Simulation summary

crystal; symmetry; method; E_form [eV/atom]
PdNi₂InSb; #156; LDA; -0.29
HfGeAs; #129; MACE-MPA-0 (machine-learned potential); -0.69
PdSi₂; #58; PBEsol; -0.32
YTl₂BiS₄; #10; SevenNet-0 (machine-learned potential); -0.96